Q: What does r2SCAN+D4 give for H2S3Cl3F3 (P1, no. 1)?
A: The heat of formation is -0.84 eV per atom.

Task: estimate the DFT-PBE result for Mo3Mg4O13 (I-42m, no. 121).
Answer: heat of formation -2.27 eV per atom

Q: What does DFT-r2SCAN give for Nb4Na2O11 (C2/m, no. 12)?
A: The heat of formation is -2.76 eV per atom.

Q: What does r2SCAN+rVV10 give for AuCs6SbTe (P212121, no. 19)?
A: The heat of formation is -0.71 eV per atom.

Q: What does DFT-r2SCAN give for Ga2FeSe4 (P-42m, no. 111)?
A: The heat of formation is -0.62 eV per atom.

Task: estimate the DFT-PBE result for Na2ZrTe3 (C2/m).
Answer: heat of formation -0.93 eV per atom

Q: What does r2SCAN+U give for double perovskite MnNiTb2O6?
A: The heat of formation is -2.89 eV per atom.

Task: estimate the r2SCAN+U result for NiNa2F5 (C2/c, no. 15).
Answer: heat of formation -2.50 eV per atom

Task: estimate the r2SCAN+rVV10 result for Ta3As2Te2 (R-3m, no. 166).
Answer: heat of formation -0.53 eV per atom

Task: estimate the r2SCAN+rVV10 result for Lu2OSe2 (P21/c, no. 14).
Answer: heat of formation -2.71 eV per atom

Q: What does r2SCAN+rVV10 give for SrRa7O8 (P4/mmm, no. 123)?
A: The heat of formation is -2.63 eV per atom.

Q: What does DFT-r2SCAN give for ScNi2Be3 (P6/mmm)?
A: The heat of formation is -0.41 eV per atom.

Experimentally, TlI (Cmcm) has a formation enthalpy of -29.6 kcal/mol (single crystal, 298 K).
Q: What does DFT-PBE give for TlI (Fm-3m, no. 225)?
A: The heat of formation is -0.68 eV per atom.

Task: estimate the DFT-PBE result for RuTb2Ge2 (C2/m, no. 12).
Answer: heat of formation -0.79 eV per atom

Q: What does r2SCAN+rVV10 give for SnInCuSe4 (I-4, no. 82)?
A: The heat of formation is -0.48 eV per atom.

Task: estimate the DFT-HSE06 result for AlBeAgTe3 (Cc, no. 9).
Answer: heat of formation -0.47 eV per atom